First-principles data

Ni4AuAgIn6 [P2/m, monoclinic], neutral Au_In center (next to 1 Ag, 1 Au, 3 In and 4 Ni), 36-atom host supercell, chemical potentials taken from the elemental phases / HSE06 (remark: doubtful: it includes the strain energy of another functional's geometry) / formation energy: 0.67 eV